At the r2SCAN meta-GGA level, Si_C at the C core of the Frank partial bounding an intrinsic stacking fault in SiC (P63mc, hexagonal) (4H polytype, Burgers vector 1/4[0001], line along ⟨11-20⟩, fault plane (0001), lowest core structure found, one defect per 12.3 Å of line) (remark: this method missed its lab check in Si) shows a binding energy to the dislocation (positive if they attract, charge 0) of 4.33 eV and a binding energy to the dislocation (positive if they attract, charge +1) of 5.13 eV.